Simulation summary

r2SCAN gives zinc metagermanate ilmenite (remark: without LO-TO splitting) a highest optical phonon frequency at Γ of 708 1/cm. TASK predicts that LuGaNb2O8 (Cm) has a calculated direct band gap of 4.476 eV. HSE06 predicts that Ge2S3 (R-3) has a calculated direct band gap of 1.042 eV. PBEsol predicts that MgTeO4 (I-4) has a cell volume per atom of 22.0 A^3/atom.